Simulation summary

Q: What does r2SCAN molecular dynamics give for a struck N lattice atom in N4 Si3 (β-Si$_{3}$N$_{4}$, site on a 3-fold axis, CN = 3 (Si), 182 atoms, T = 0 K, recoil along the Miller–Bravais direction [-0.96 1 -0.04 0.97], 15° from the closest bond vector, passing 0.5 Å from the Si atom 1.7 Å along the path, one MD run at E$_{PKA}$ = 42.8 eV)?
A: The distance between the recoiling atom and its original site 26.39 fs into the recoil is 2.18 Å, the distance between the recoiling atom and its original site 38.66 fs into the recoil is 2.17 Å, the distance between the recoiling atom and its original site 58.76 fs into the recoil is 2.85 Å, the distance between the recoiling atom and its original site 89.06 fs into the recoil is 3.01 Å, the distance between the recoiling atom and its original site 130.44 fs into the recoil is 2.80 Å and the distance between the recoiling atom and its original site 195.22 fs into the recoil is 2.92 Å.

Q: What does r2SCAN molecular dynamics give for a struck As lattice atom in Al1 As1 in F$\bar{4}$3m (144-atom simulation box at 0 K, one trajectory at recoil energy 17.2 eV, 4 bonded Al neighbours, knock-on along [0.17 -1 0.01] at 48° to the direction towards one of them, Al atom 4.4 Å forward along the recoil axis and 1.6 Å off it)?
A: The distance between the recoiling atom and its original site 677.84 fs into the recoil is 4.66 Å.